First-principles data

crystal	system	functional	remark	onset of the O K-edge absorption (where the cross-section reaches 0.25 Mb) [eV]	centroid of the O K-edge absorption (over 528 to 548 eV) [eV]	peak energy of the O K-edge absorption (1st of 2 peaks) [eV]	peak energy of the O K-edge absorption (2nd of 2 peaks) [eV]
am-InGaZnO₄	O atom (neighbours Ga at 1.82 Å (which has 5 O), In at 2.03 Å (6 O), Zn at 2.25 Å (5 O)), quenched, defect-free, sample ID 5, 1 eV broadening applied, energy calibrant: measured ZnO peak	LAK with a full core hole on r2SCAN geometries	such values missed their lab check; a learned potential made the glass	531.41	538.52	534.0	539.0